Simulation summary

Pd2Mg3 (space group P-3m1) by PBEsol (remark: without LO-TO splitting) → maximum zone-center phonon frequency (no LO-TO splitting) 288 cm^-1
Be4MgSSe4 (space group I-4m2, no. 119) by PET-MAD-S 1.6 (machine-learned potential) → compression modulus 72 GPa
NbCoO3 (space group R-3, no. 148) by PBEsol → magnetic moment per atom 0.0 μB/atom
Co3Ru3MoTa (space group P4mm, no. 99) by PBEsol → C33 429.1 GPa, C44 197.4 GPa, VRH Poisson's ratio 0.277, polycrystalline P-wave velocity 6.380 km s⁻¹, shear sound speed (polycrystalline) 3.542 km s⁻¹, Debye temperature (elastic) 502.6 K